Simulation summary

Na₄SeS₃ in No. 156; HSE06; highest phonon frequency at q = 0 for the cell used in the calculation: 467.8 cm⁻¹; excess enthalpy over a mechanical mixture of P63/mmc NaSe and P63/mmc NaS: 6.766 meV/atom
LiTiRhPb in No. 216; PET-OMAD-S+D3(BJ) (machine-learned potential); shear modulus (VRH average): 46.45 GPa; Hill-averaged Young's modulus: 125.6 GPa; elastic constant C11: 177.1 GPa; elastic constant C12: 123.4 GPa; elastic constant C44: 67.09 GPa; Voigt-Reuss-Hill Poisson ratio ν_VRH: 0.352
Sr₂SI₂ in No. 166; HSE06+BSE; binding energy E_bind of the lowest momentum-direct exciton: 0.570 eV; excitation energy of the lowest-lying bright excitonic state: 3.877 eV; BSE refractive index at 589 nm: 2.227
Cu₃C in No. 167, lattice fixed to that of Ni₃C; HSE06; computed band gap Eg: 0.0 eV
Ti₂FeH₂ in No. 139; PET-OMat-S (machine-learned potential); formation energy from the elements: -0.4 eV/atom
Ga3PAs2 in I-4m2; r²SCAN (remark: without LO-TO splitting); highest Γ-point phonon frequency: 356 cm⁻¹
AgScGeO₄ in No. 82; HSE06; computed minimum vertical band gap: 3.973 eV
Be₂Sn₂PAs₃ in No. 5; HSE06; lattice constant a: 12.45 Å; unit-cell parameter b: 5.549 Å; c-axis length: 5.548 Å; density: 4.941 g/cm3; average nearest-neighbor distance: 2.306 Å; lattice parameter β (conventional cell): 116.3 °
Sn₂NiF₆ in No. 147; rVV10; bulk modulus B: 43 GPa
FrRb₂Ag₃As₂ in No. 166; HSE06 (remark: without LO-TO splitting); highest Γ-point phonon frequency: 227 cm⁻¹
KHI2 in I4/mcm; PBEsol (remark: without LO-TO splitting); highest Γ-point phonon frequency: 896 cm⁻¹
CuSnBi in No. 186; WC; average DOS within approximately ±0.2 eV of the Fermi level: 0.407 states/eV per atom
Y₂GeO₅ in No. 36, under biaxial strain of -1% in the (001) plane; r²SCAN (remark: without LO-TO splitting); highest Γ-point phonon frequency: 853 cm⁻¹
Sc₃C₂ in No. 166; r²SCAN; formation energy from the elements: -0.7 eV/atom
BClBrI in No. 11, external pressure of 1 GPa; HSE06+D3 (remark: without LO-TO splitting); highest Γ-point phonon frequency: 907 cm⁻¹
Hf₃TiIr₄ in No. 44, under biaxial strain of -1% in the (100) plane; PBEsol; average DOS within approximately ±0.2 eV of the Fermi level: 0.708 states/eV per atom; elastic strain energy: 4.467 meV/atom; mean in-plane stress σ∥ (positive = tensile): -4.139 GPa